First-principles data

[GGA-PBEsol] RaRh2Si2 [I4/mmm]: phonon-limited resistivity along the most conductive direction at 300 K = 11.87 μΩ cm, ratio of the resistivity along the least conductive direction to that along the most conductive = 2.33, ρ_ph(77 K) from Ziman's resistivity formula = 2.86 μΩ cm, temperature coefficient of the phonon-limited resistivity at 300 K = 0.38 % per K, Drude relaxation time at 300 K = 24.3 fs, plasma frequency (PBEsol) = 3.24 eV
[r2SCAN+rVV10] TlNbO3 [P4mm]: formation energy = -2.31 eV atom⁻¹
[PBEsol, of the electrons alone, at long wavelengths] Bi2ZnPdO6 [P21/c]: refractive index (RI) = 3.248, Δn = 0.270
[GGA-PBEsol] Pd2CuIn [I4/mmm]: formation energy = -0.42 eV atom⁻¹
[HSE] Li4(CN2)F2 [Pmna]: calculated min. direct gap = 6.61 eV, D_calc = 1.86 g/cc, ΔE vs. competing phases = 46 meV per atom
[PBEsol with the coupling to phonons] LaAg5 [F-43m]: γ = 6.47 mJ/(mol K²)
[AMSET in r2SCAN with spin-orbit coupling] ErTeI [Pmmn], temperature: 300, carriers: holes, doping: 19: p-type Seebeck coefficient S (10¹⁹ cm⁻³, 300 K, AMSET) = 228 uV/K
[PBEsol, harmonic] SmRuGe [Pnma]: maximum phonon frequency (PBEsol) = 236 cm-1, GGA-PBEsol frequency of the leading phonon instability (negative, 0 if absent) = 0 cm-1, minimum PBEsol ω_opt at Γ (< 0 if imaginary) = 93 cm-1, mean vibration frequency ⟨ω⟩ of germanium atoms with the PBEsol functional = 178 cm-1, PBEsol rms displacement of Ge along one axis at 298 K = 0.075 Å, PBEsol rms displacement of Ge along one axis at 0 K = 0.0389 Å